Within one-shot HSE06 on r²SCAN+rVV10 orbitals and geometries, a freestanding ZrO2 membrane with (100) faces and 6 cation layers, derived from the polar oIII polymorph (Pca2_1) (c as the polar axis, uptake of 1 H2O per surface in a 26 Å² cell) (remark: the same calculation in r2SCAN+rVV10 missed its lab check; the bare film is only metastable) is found to have an energy of adsorption on the initially bare film, per H2O (negative when energetically favoured) of -1.615 eV.
a freestanding Hf0.5Zr0.5O2 membrane with (011) faces and 8 cation layers, derived from the polar oIII polymorph (Pca2_1) (polar axis c, Hf and Zr in alternate planes, with 1 × (O added as a peroxide) on each face per 37 Å² cell, faces named by its polarization as cut) was studied in LDA on r²SCAN+rVV10 geometries (remark: not checked against measurements; the film left that phase as it relaxed, and what it became depends on the search; the bare film is only metastable), where its reaction energy per O added to the bare film as a peroxide from O2 (negative if favourable) equals -1.148 eV.